Relaxed structures from a DFT study of S on Si's site near the interface of pseudomorphic Si0.75Ge0.25 on Si(001)

They can include metastable forms and reference structures, such as a clean host or a free molecule. Learned potentials proposed many of the starting structures, and made any amorphous part.

A periodic cell (Ge30SSi209), relaxed in HSE06:
240
Lattice="12.174 0 0 0 12.174 0 0 0 32.9198" pbc="T T T"
Si 7.916 0.598 0.683
Si 11.565 1.855 0.689
Si 3.039 3.03 0.708
Si 6.68 4.287 0.686
Ge 10.345 5.473 0.711
Si 1.831 6.682 0.706
Si 5.47 7.926 0.703
Ge 9.122 9.134 0.711
Ge 0.632 10.306 0.688
Si 4.272 11.564 0.712
Ge 0.015 0.025 2.084
Si 3.662 1.213 2.076
Ge 7.312 2.443 2.08
Si 10.97 3.631 2.104
Si 2.407 4.848 2.058
Si 6.108 6.109 2.051
Si 9.753 7.307 2.118
Si 1.233 8.476 2.107
Si 4.857 9.737 2.085
Si 8.471 10.979 2.085
Ge 4.25 5.494 3.436
Si 7.913 6.708 3.434
Si 1.868 0.608 3.463
Si 5.471 1.794 3.459
Si 9.166 3.027 3.476
Si 0.604 4.273 3.458
Si 11.583 7.889 3.474
Si 3.041 9.133 3.464
Si 6.67 10.351 3.458
Ge 10.307 11.567 3.494
Si 6.091 0.001 4.837
Si 3.611 7.317 4.839
Si 7.296 8.514 4.786
Si 10.974 9.704 4.823
Si 2.468 10.972 4.821
Si 9.723 1.243 4.894
Ge 1.213 2.431 4.867
Ge 4.871 3.623 4.876
Ge 8.535 4.877 4.853
Si 0.006 6.074 4.856
Si 7.89 0.638 6.221
Si 1.824 6.678 6.224
Ge 5.481 7.879 6.203
Ge 9.136 9.074 6.2
Ge 0.62 10.364 6.218
Si 4.263 11.615 6.196
Si 11.539 1.821 6.27
Si 3.032 3.046 6.285
Si 6.71 4.248 6.264
Si 10.386 5.46 6.253
Si 0.001 0.022 7.642
Si 3.658 1.22 7.616
Si 7.31 2.434 7.618
Si 10.965 3.646 7.637
Si 2.43 4.874 7.624
Si 6.081 6.047 7.626
Si 9.722 7.242 7.62
Si 1.205 8.493 7.579
Ge 4.883 9.785 7.593
Ge 8.542 10.972 7.613
Si 1.836 0.623 8.983
Si 5.481 1.846 8.972
Si 9.134 3.023 8.991
Si 0.618 4.263 9.003
Si 4.263 5.439 8.989
Si 7.904 6.642 8.977
Ge 11.555 7.91 9.005
Ge 3.004 9.144 8.993
Si 6.711 10.351 8.998
Si 10.38 11.57 9.026
Ge 6.12 0.023 10.378
Si 9.739 1.21 10.367
Si 1.256 2.448 10.355
Si 4.873 3.634 10.374
Si 8.495 4.838 10.35
Si 0.028 6.067 10.392
Ge 3.656 7.269 10.403
Ge 7.313 8.495 10.381
Si 10.95 9.756 10.415
Si 2.373 10.982 10.373
Ge 11.599 1.793 11.748
Si 3.057 3.037 11.749
Si 6.697 4.233 11.739
Ge 10.319 5.506 11.742
Si 7.958 0.624 11.786
Si 1.812 6.68 11.79
Si 5.487 7.869 11.798
Si 9.131 9.158 11.784
Si 0.606 10.338 11.771
Ge 4.22 11.571 11.76
Si 3.605 1.232 13.144
Si 7.336 2.45 13.124
Si 2.379 4.826 13.078
Si 6.179 6.062 13.088
Si 9.679 7.333 13.145
Si 1.235 8.52 13.126
Ge 10.972 3.66 13.18
Ge 4.88 9.707 13.187
Si 8.53 10.969 13.157
Si 0.01 12.128 13.166
Si 1.827 0.562 14.52
Ge 5.473 1.844 14.507
Si 9.097 3.079 14.543
Si 0.664 4.256 14.539
S 4.271 5.472 14.533
Si 7.894 6.702 14.545
Ge 11.547 7.941 14.515
Si 3.019 9.088 14.55
Si 10.352 11.554 14.523
Si 6.731 10.366 14.553
Ge 9.714 1.223 15.913
Ge 1.227 2.407 15.925
Si 8.518 4.893 15.915
Ge 0.018 6.07 15.938
Si 7.311 8.531 15.912
Si 10.943 9.771 15.929
Si 2.434 10.925 15.904
Si 6.078 12.168 15.924
Si 4.893 3.645 15.969
Si 3.626 7.368 16.012
Si 7.873 0.603 17.306
Si 11.552 1.828 17.322
Si 3.061 3.069 17.302
Si 6.706 4.299 17.286
Si 10.324 5.47 17.306
Si 1.841 6.697 17.337
Si 5.497 7.927 17.285
Si 9.127 9.135 17.285
Si 0.606 10.355 17.278
Si 4.249 11.558 17.269
Si 3.663 1.22 18.637
Si 7.29 2.449 18.643
Si 4.867 9.746 18.644
Si 10.946 3.656 18.669
Si 2.436 4.87 18.678
Si 6.091 6.107 18.656
Si 9.736 7.312 18.652
Si 1.214 8.538 18.656
Si 8.51 10.954 18.655
Si -0.001 12.171 18.657
Si 1.829 0.619 20.007
Si 5.476 1.834 20.011
Si 9.117 3.045 20.018
Si 0.601 4.266 20.024
Si 4.268 5.487 20.02
Si 7.915 6.707 20.019
Si 11.56 7.921 20.015
Si 3.044 9.138 20.009
Si 6.689 10.351 20.019
Si 10.341 11.564 20.011
Si 6.089 0.009 21.373
Si 9.735 1.217 21.372
Si 1.215 2.438 21.374
Si 4.869 3.658 21.376
Si 8.518 4.875 21.375
Si 12.171 6.096 21.376
Si 3.651 7.314 21.374
Si 7.3 8.528 21.38
Si 10.947 9.743 21.376
Si 2.437 10.965 21.368
Si 7.912 0.612 22.735
Si 11.562 1.827 22.73
Si 3.04 3.051 22.732
Si 6.695 4.264 22.735
Si 10.345 5.482 22.732
Si 1.824 6.703 22.732
Si 5.475 7.917 22.736
Si 9.125 9.136 22.738
Si 0.607 10.354 22.726
Si 4.26 11.573 22.73
Si 12.172 0.003 24.091
Si 3.65 1.224 24.09
Si 7.305 2.438 24.094
Si 10.955 3.655 24.091
Si 2.431 4.876 24.091
Si 6.085 6.09 24.094
Si 9.737 7.307 24.093
Si 1.214 8.529 24.09
Si 4.868 9.746 24.09
Si 8.518 10.962 24.098
Si 1.824 0.615 25.45
Si 5.477 1.829 25.45
Si 3.041 9.137 25.449
Si 9.131 3.045 25.453
Si 0.606 4.266 25.451
Si 4.259 5.481 25.45
Si 7.913 6.697 25.453
Si 11.563 7.917 25.452
Si 6.692 10.351 25.454
Si 10.347 11.57 25.454
Si 6.083 0.003 26.812
Si 9.74 1.221 26.815
Si 1.217 2.441 26.811
Si 4.868 3.654 26.808
Si 8.519 4.869 26.812
Si 12.171 6.091 26.812
Si 3.65 7.309 26.805
Si 7.305 8.524 26.81
Si 10.956 9.742 26.812
Si 2.434 10.963 26.809
Si 7.909 0.61 28.17
Si 11.567 1.832 28.173
Si 3.045 3.047 28.169
Si 6.692 4.259 28.171
Si 10.345 5.477 28.17
Si 1.827 6.701 28.167
Si 5.478 7.912 28.164
Si 9.13 9.134 28.171
Si 0.611 10.351 28.168
Si 4.257 11.569 28.173
Si 0.005 0.004 29.528
Si 3.652 1.223 29.534
Si 7.298 2.432 29.532
Si 10.957 3.655 29.538
Si 2.437 4.875 29.526
Si 6.078 6.085 29.526
Si 9.733 7.303 29.525
Si 1.221 8.527 29.528
Si 4.872 9.736 29.521
Si 8.521 10.961 29.532
Si 1.828 0.61 30.893
Si 5.474 1.827 30.901
Si 9.124 3.039 30.89
Si 0.617 4.266 30.89
Si 4.256 5.481 30.897
Si 7.902 6.697 30.881
Si 11.564 7.908 30.875
Si 3.055 9.125 30.887
Si 6.691 10.35 30.886
Si 10.352 11.574 30.884
Si 8.494 4.866 32.234
Si 0.021 6.098 32.242
Si 7.274 8.515 32.239
Si 10.954 9.735 32.217
Si 2.476 10.96 32.237
Si 9.743 1.218 32.257
Si 1.221 2.438 32.252
Si 4.856 3.654 32.262
Si 3.65 7.304 32.264
Si 6.087 12.171 32.256

A periodic cell (Ge60SSi419, charge +2), relaxed in HSE06:
480
Lattice="12.174 12.174 0 -12.174 12.174 0 0 0 32.9198" pbc="T T T"
Si -0.611 1.855 0.689
Ge -1.831 5.474 0.712
Si 1.829 6.684 0.705
Si -6.705 7.927 0.704
Si 5.469 7.927 0.702
Ge -3.054 9.135 0.711
Ge 9.12 9.136 0.711
Ge 0.63 10.308 0.687
Si -7.903 11.564 0.713
Si 4.269 11.567 0.713
Si -4.259 12.773 0.683
Si 7.914 12.774 0.684
Si -0.61 14.029 0.689
Si -9.137 15.205 0.707
Si 3.037 15.205 0.709
Si -5.495 16.462 0.685
Si 6.679 16.462 0.686
Ge -1.83 17.649 0.712
Si 1.83 18.857 0.706
Ge 0.63 22.481 0.688
Si 6.107 6.111 2.049
Ge 0.013 0.025 2.084
Si -1.206 3.631 2.104
Si 2.405 4.849 2.055
Si -6.067 6.11 2.051
Si -2.423 7.309 2.117
Si 1.231 8.478 2.105
Si -7.317 9.738 2.086
Si 4.857 9.739 2.083
Si -3.704 10.979 2.085
Si 8.47 10.98 2.085
Ge 0.013 12.2 2.084
Si -8.515 13.389 2.076
Si 3.659 13.39 2.079
Ge -4.864 14.618 2.078
Ge 7.31 14.618 2.08
Si -1.204 15.807 2.103
Si 2.405 17.023 2.058
Si -2.421 19.485 2.118
Si 1.231 20.652 2.107
Ge 4.248 5.497 3.432
Si -4.262 6.71 3.434
Ge 4.248 17.671 3.435
Si -4.262 18.885 3.432
Si -3.01 3.027 3.478
Si 0.602 4.275 3.456
Si -0.592 7.894 3.473
Si -9.134 9.136 3.464
Si 3.039 9.138 3.462
Si -5.503 10.352 3.461
Si 6.669 10.355 3.458
Ge -1.869 11.57 3.495
Ge 10.305 11.569 3.496
Si -10.309 12.784 3.464
Si 1.863 12.786 3.467
Si -6.705 13.969 3.457
Si 5.469 13.971 3.459
Si -3.01 15.203 3.474
Si 0.602 16.45 3.458
Si -0.591 20.069 3.478
Si 3.61 7.32 4.834
Si -4.877 8.515 4.788
Si 7.297 8.518 4.783
Si -1.2 9.708 4.824
Si -9.706 10.975 4.821
Si 2.468 10.975 4.821
Si -6.086 12.177 4.837
Si 6.089 12.178 4.837
Ge -3.64 17.053 4.849
Si 3.61 19.493 4.838
Si -1.198 21.885 4.829
Ge 1.208 2.434 4.866
Ge -3.641 4.879 4.853
Si 0.004 6.077 4.852
Si -2.454 13.42 4.893
Si 9.718 13.416 4.898
Ge 1.207 14.611 4.871
Ge -7.306 15.799 4.871
Ge 4.869 15.8 4.875
Si 0.005 18.251 4.856
Si 1.821 6.683 6.218
Ge -6.694 7.881 6.203
Ge 5.48 7.885 6.197
Ge -3.034 9.076 6.203
Ge 0.619 10.372 6.219
Si -7.913 11.615 6.197
Si 4.261 11.621 6.197
Si -4.287 12.814 6.22
Si 7.884 12.813 6.227
Si 1.822 18.856 6.224
Ge -3.039 21.252 6.2
Ge 0.623 22.546 6.226
Si -0.64 1.826 6.273
Si 3.03 3.047 6.28
Si -1.789 5.464 6.251
Si -0.645 14.002 6.275
Si 3.029 15.225 6.285
Si -5.466 16.424 6.257
Si 6.707 16.426 6.263
Si -1.791 17.637 6.252
Si 0 0.034 7.65
Si -1.218 3.65 7.638
Si 2.426 4.877 7.614
Si -2.448 7.242 7.623
Si 1.206 8.498 7.575
Ge -7.293 9.785 7.596
Ge 4.886 9.789 7.592
Ge -3.634 10.975 7.61
Ge 8.54 10.97 7.618
Si -0.001 12.205 7.642
Si -8.52 13.398 7.616
Si 3.657 13.401 7.618
Si -4.87 14.614 7.617
Si 7.304 14.614 7.62
Si -1.22 15.828 7.646
Si 2.429 17.053 7.624
Si -6.092 18.225 7.615
Si 6.079 18.224 7.625
Si -2.45 19.42 7.617
Si 1.208 20.672 7.58
Si 0.616 4.268 8.997
Si 4.261 5.443 8.973
Si -4.27 6.647 8.974
Ge -0.612 7.918 9.009
Ge 3.001 9.158 8.987
Si -5.462 10.352 8.997
Si 6.705 10.352 9.009
Si -1.798 11.576 9.021
Si 10.377 11.575 9.027
Si -10.334 12.808 8.998
Si 1.833 12.809 8.986
Si -6.695 14.018 8.971
Si 5.477 14.032 8.979
Si -3.056 15.202 9.003
Si 9.125 15.205 8.996
Si 0.614 16.44 9.002
Si 4.261 17.617 8.99
Si -4.273 18.817 8.97
Ge -0.619 20.088 9.002
Ge 3.005 21.316 8.999
Si 1.247 2.464 10.365
Si -3.691 4.842 10.352
Si 0.026 6.064 10.391
Ge 3.658 7.271 10.381
Ge -4.862 8.501 10.376
Ge 7.324 8.49 10.382
Si -1.225 9.764 10.412
Si -9.804 10.983 10.373
Si 2.374 10.992 10.371
Ge -6.056 12.197 10.374
Ge 6.123 12.207 10.377
Si -2.439 13.385 10.368
Si 9.731 13.387 10.365
Si 1.258 14.63 10.358
Si -7.308 15.818 10.36
Si 4.868 15.819 10.384
Si -3.689 17.027 10.36
Si 0.029 18.25 10.383
Ge 3.657 19.441 10.41
Si -1.222 21.934 10.411
Ge -0.582 1.79 11.747
Ge -1.86 5.516 11.736
Ge -0.578 13.968 11.743
Ge -1.85 17.677 11.737
Si 1.822 6.706 11.79
Si -6.677 7.87 11.797
Si 5.466 7.894 11.793
Si -3.042 9.164 11.778
Si 9.136 9.165 11.785
Si 0.603 10.352 11.763
Ge -7.953 11.565 11.755
Ge 4.219 11.594 11.754
Si -4.218 12.794 11.782
Si 7.956 12.809 11.791
Si -9.101 15.211 11.758
Si 3.047 15.231 11.76
Si -5.5 16.399 11.751
Si 6.688 16.433 11.756
Si 1.807 18.843 11.797
Si 0.604 22.51 11.772
Si 2.389 4.847 13.115
Si -2.488 7.342 13.141
Si 1.219 8.535 13.125
Si -8.576 13.394 13.147
Si -4.831 14.62 13.127
Si 7.335 14.637 13.128
Si -6.025 18.257 13.12
Si -2.489 19.506 13.131
Si 1.227 20.691 13.125
Ge -1.206 3.665 13.163
Ge -7.303 9.706 13.188
Ge 4.89 9.738 13.184
Si -3.647 10.971 13.157
Si 8.534 10.978 13.154
Si 0.012 12.134 13.167
Si 3.617 13.421 13.152
Ge -1.208 15.829 13.177
Si 2.451 17.037 13.152
Si 6.093 18.236 13.161
Si 0.006 24.3 13.163
Si -3.07 3.084 14.547
S 4.264 5.478 14.535
Si -4.277 6.711 14.532
Ge -0.635 7.955 14.512
Si 3.02 9.106 14.518
Si -5.451 10.369 14.55
Si -1.821 11.556 14.518
Si 10.353 11.556 14.525
Si -10.353 12.731 14.522
Si 1.837 12.733 14.517
Ge -6.698 14.001 14.492
Ge 5.486 14.013 14.529
Si -3.069 15.242 14.542
Si 0.657 16.422 14.527
Si 4.263 17.652 14.531
Ge -0.632 20.109 14.52
Si 0.644 4.257 14.567
Si 6.74 10.373 14.556
Si -4.266 18.877 14.567
Si 3.008 21.271 14.556
Ge 1.218 2.393 15.925
Si -3.668 4.898 15.911
Ge -0.006 6.086 15.935
Si -4.868 8.535 15.908
Si 7.325 8.544 15.909
Si -1.235 9.778 15.932
Si -9.747 10.932 15.907
Si 2.437 10.928 15.916
Si -6.095 12.161 15.938
Si 6.087 12.161 15.929
Ge -2.452 13.391 15.917
Ge 9.715 13.397 15.913
Ge 1.238 14.578 15.925
Si 4.873 15.859 15.926
Si -3.641 17.054 15.913
Ge 0.026 18.238 15.933
Si 3.657 19.466 15.911
Si -1.229 21.944 15.927
Si 3.641 7.345 15.952
Si -7.284 15.806 15.96
Si -0.63 1.825 17.33
Si 3.043 3.068 17.307
Si -1.864 5.465 17.309
Si 1.843 6.671 17.317
Si -6.694 7.921 17.268
Si 5.517 7.906 17.274
Si -3.051 9.134 17.283
Si 0.604 10.358 17.279
Si -7.928 11.552 17.273
Si 4.256 11.557 17.274
Si -4.294 12.77 17.307
Si 7.879 12.773 17.312
Si -0.613 14 17.32
Si 3.08 15.226 17.305
Si -5.459 16.482 17.286
Si 6.696 16.452 17.284
Si -1.837 17.641 17.307
Si 1.867 18.874 17.314
Si -3.035 21.308 17.292
Si 0.604 22.528 17.283
Si -6.087 6.1 18.644
Si -2.44 7.311 18.649
Si 1.233 8.539 18.642
Si -7.307 9.736 18.643
Si 4.855 9.736 18.637
Si -8.501 13.388 18.64
Si 3.662 13.386 18.649
Si -4.89 14.61 18.642
Si 7.295 14.619 18.649
Si 1.223 20.703 18.648
Si -1.232 3.655 18.67
Si 2.443 4.868 18.69
Si 6.089 6.099 18.67
Si -3.663 10.948 18.658
Si 8.515 10.951 18.657
Si 0.001 12.171 18.661
Si -1.223 15.824 18.667
Si 2.446 17.04 18.665
Si -2.43 19.48 18.651
Si -0.003 24.342 18.659
Si 0.597 4.262 20.025
Si 4.269 5.483 20.035
Si -4.265 6.702 20.012
Si -0.602 7.908 19.998
Si -9.129 9.137 20.011
Si 3.046 9.133 20.016
Si -5.487 10.343 20.014
Si 6.69 10.335 20.007
Si -1.831 11.56 20.01
Si 10.343 11.56 20.017
Si -10.345 12.795 20.002
Si 1.831 12.786 20.01
Si -6.697 14.003 20.019
Si 5.479 13.999 20.015
Si -3.057 15.22 20.009
Si 9.117 15.214 20.021
Si 0.61 16.438 20.016
Si 4.27 17.657 20.017
Si -4.251 18.878 20.02
Si -0.602 20.088 20.009
Si 1.217 2.435 21.375
Si -3.658 4.873 21.372
Si 0 6.094 21.376
Si 3.651 7.312 21.383
Si -4.874 8.522 21.376
Si 7.301 8.523 21.38
Si -1.214 9.735 21.365
Si -9.732 10.967 21.366
Si 2.437 10.963 21.373
Si -6.085 12.172 21.373
Si 6.085 12.168 21.367
Si -2.444 13.389 21.367
Si 9.734 13.387 21.375
Si 1.217 14.61 21.371
Si -7.302 15.824 21.384
Si 4.87 15.827 21.374
Si -3.655 17.044 21.375
Si 0.003 18.264 21.373
Si 3.653 19.483 21.372
Si -1.217 21.91 21.372
Si -0.612 1.825 22.732
Si 3.039 3.046 22.736
Si -1.83 5.479 22.73
Si 1.823 6.699 22.738
Si -6.698 7.914 22.735
Si 5.479 7.915 22.741
Si -3.041 9.127 22.729
Si 9.132 9.13 22.735
Si 0.608 10.349 22.728
Si -7.913 11.57 22.733
Si 4.262 11.568 22.733
Si -4.261 12.779 22.734
Si 7.91 12.774 22.732
Si -0.614 14.002 22.725
Si 3.042 15.221 22.731
Si -5.476 16.435 22.74
Si 6.694 16.434 22.735
Si -1.825 17.653 22.73
Si 1.827 18.874 22.732
Si 0.611 22.528 22.726
Si -0.001 0.001 24.091
Si -1.219 3.653 24.09
Si 2.432 4.872 24.095
Si 6.086 6.087 24.097
Si -2.436 7.304 24.092
Si 1.215 8.527 24.094
Si -7.304 9.742 24.091
Si 4.869 9.743 24.095
Si -3.649 10.954 24.091
Si 8.522 10.955 24.096
Si -0.004 12.176 24.087
Si -8.523 13.394 24.093
Si 3.65 13.395 24.09
Si -4.868 14.605 24.094
Si 7.303 14.604 24.089
Si -1.218 15.826 24.09
Si 2.433 17.046 24.091
Si 6.085 18.26 24.093
Si -2.435 19.477 24.092
Si 1.218 20.702 24.088
Si -9.131 9.135 25.449
Si -5.478 10.347 25.45
Si 1.823 12.787 25.447
Si 5.477 13.999 25.449
Si 9.129 15.214 25.449
Si 0.608 16.438 25.45
Si -0.609 20.09 25.449
Si 0.605 4.263 25.453
Si 4.259 5.478 25.453
Si -4.261 6.693 25.451
Si -0.611 7.914 25.452
Si 3.042 9.134 25.451
Si 6.695 10.347 25.454
Si -1.826 11.567 25.452
Si 10.348 11.567 25.454
Si -10.35 12.786 25.451
Si -6.696 14 25.451
Si -3.043 15.216 25.452
Si 4.259 17.652 25.45
Si -4.259 18.868 25.454
Si 1.216 2.438 26.812
Si -3.656 4.865 26.809
Si -0.003 6.088 26.813
Si 3.65 7.307 26.808
Si -4.868 8.52 26.809
Si 7.306 8.52 26.811
Si -1.218 9.741 26.812
Si -9.739 10.96 26.809
Si 2.433 10.962 26.808
Si -6.088 12.172 26.81
Si 6.084 12.174 26.811
Si -2.434 13.392 26.815
Si 9.739 13.393 26.814
Si 1.217 14.612 26.81
Si -7.305 15.825 26.81
Si 4.868 15.825 26.808
Si -3.655 17.039 26.812
Si -0.002 18.263 26.81
Si 3.651 19.48 26.806
Si -1.217 21.914 26.811
Si -0.608 1.83 28.174
Si 3.045 3.045 28.171
Si -1.831 5.474 28.169
Si 1.826 6.699 28.169
Si -6.696 7.91 28.163
Si 5.478 7.91 28.165
Si -3.045 9.133 28.171
Si 9.13 9.133 28.172
Si 0.61 10.35 28.168
Si -7.915 11.567 28.171
Si 4.257 11.568 28.171
Si -4.265 12.783 28.17
Si 7.909 12.783 28.17
Si -0.607 14.004 28.173
Si 3.045 15.22 28.169
Si -5.482 16.431 28.172
Si 6.691 16.431 28.17
Si -1.828 17.649 28.169
Si 1.827 18.873 28.167
Si 0.611 22.524 28.168
Si -1.219 3.654 29.538
Si 2.436 4.873 29.527
Si 6.078 6.084 29.527
Si -2.442 7.301 29.524
Si 1.22 8.526 29.528
Si -7.302 9.735 29.521
Si 4.871 9.736 29.521
Si -3.654 10.96 29.531
Si 8.52 10.96 29.531
Si -12.169 12.176 29.528
Si 0.005 12.176 29.527
Si -8.522 13.395 29.532
Si 3.652 13.396 29.532
Si -4.876 14.605 29.533
Si 7.298 14.606 29.532
Si -1.218 15.828 29.537
Si 2.436 17.048 29.526
Si 6.078 18.258 29.526
Si -2.441 19.475 29.525
Si 1.221 20.699 29.528
Si 0.616 4.265 30.89
Si 4.255 5.48 30.897
Si -4.273 6.696 30.881
Si -0.611 7.907 30.875
Si -9.12 9.125 30.887
Si 3.054 9.126 30.887
Si -5.484 10.349 30.886
Si 6.69 10.351 30.886
Si -1.823 11.574 30.883
Si 10.351 11.574 30.884
Si -10.346 12.783 30.892
Si 1.828 12.784 30.892
Si -6.7 14.001 30.901
Si 5.473 14.002 30.901
Si -3.05 15.214 30.891
Si 9.123 15.213 30.891
Si 0.616 16.439 30.89
Si 4.255 17.654 30.897
Si -4.272 18.871 30.881
Si -0.61 20.082 30.875
Si -3.681 4.866 32.234
Si 0.019 6.097 32.242
Si -4.901 8.515 32.239
Si 7.274 8.516 32.238
Si -1.222 9.735 32.216
Si -9.698 10.96 32.237
Si 2.475 10.961 32.237
Si -3.68 17.041 32.234
Si 0.02 18.272 32.242
Si -1.221 21.909 32.216
Si 1.22 2.437 32.252
Si 3.649 7.304 32.264
Si -6.088 12.17 32.256
Si 6.085 12.172 32.256
Si -2.431 13.393 32.256
Si 9.742 13.392 32.257
Si 1.22 14.612 32.252
Si -7.318 15.828 32.261
Si 4.855 15.828 32.262
Si 3.649 19.478 32.265
